We ran transition-state theory on optB88-vdW//r2SCAN+rVV10 on tetrakis(dimethylamido)zirconium adsorbed on a full inhibitor layer of butanethiol (bound by BuSH → C4H9S* + ½ H2; 6.1 per nm²) on bare (110) face of tungsten (1.48 nm² supercell, gas pressure 10 Pa) (remark: not checked against measurements; with estimated vibrations) and found that its log10 of the fractional coverage of physisorbed or chemisorbed intact molecules in equilibrium with the gas at 250 °C, not counting reactions is -9.4.
We ran transition-state theory on HSE06-D3(BJ)//r2SCAN+rVV10 on MoCl5 adsorbed on a full inhibitor layer of butanethiol (bound by BuSH + F* → C4H9S* + HF; 4.2 per nm²) on amorphous HfO2 with a surface F density of 6.7 nm⁻² (1.19 nm² supercell, gas pressure 10 Pa) (remark: not checked against measurements; one patch of a glass that a learned potential made; the slab has a lower form; with estimated vibrations) and found that its log10 of the fractional coverage of physisorbed or chemisorbed intact molecules in equilibrium with the gas at 400 °C, not counting reactions is -7.6.
We ran transition-state theory on rev-vdW-DF2//r2SCAN+rVV10 on TiBr4 adsorbed on a full inhibitor layer of (dimethylamino)trimethylsilane (bound by SiMe3(NMe2) + H* → SiC3H9* + C2H7N; 2.8 per nm²) on amorphous SiO2 surface with an OH density of 4.1 nm⁻² (1.45 nm² supercell, gas pressure 10 Pa) (remark: not checked against measurements; one patch of a glass that a learned potential made; the slab has a lower form; with estimated vibrations) and found that its log10 of the fractional coverage of physisorbed or chemisorbed intact molecules in equilibrium with the gas at 400 °C, not counting reactions is -10.8.
When tricarbonyl(cycloheptatriene)molybdenum adsorbed on a full inhibitor layer of trimethoxy(propyl)silane (bound by Si(nPr)(OMe)3 → SiC5H13O2* + CH3O*; 1.7 per nm²), less one molecule per cell, on clean TiN(100) (1.78 nm² supercell, gas pressure 10 Pa) is calculated with transition-state theory on r2SCAN+rVV10 (remark: not checked against measurements; with estimated vibrations), the log10 of the fractional coverage of physisorbed or chemisorbed intact molecules in equilibrium with the gas at 250 °C, not counting reactions is 0.0.